| Crystal | Symmetry | System | Functional | Computed max. energy gap near E_F [eV] | Computed energy separation between the highest filled and lowest empty states [eV] |
|---|---|---|---|---|---|
| YSc2InN4 | I-4m2 | neutral antisite Y on the Sc sublattice (site 1 of 2), periodic cell with 32 atoms | hybrid DFT (HSE06) | 1.740 | 1.740 |